1. rocksalt MgO, Au at the Mg position, charge +2, spin 1/2, about D4h symmetry, nucleus: Mg with 6 O at 2.04 to 2.11 Å, 4.29 Å from the atom with the most spin, mean of 2 alike: r²SCAN on HSE06 geometries (remark: the isotropic part lacks core polarization) isotropic ²⁵Mg hyperfine coupling a -2.94 MHz, axial ²⁵Mg hyperfine coupling b (A∥ = a + 2b) -0.73 MHz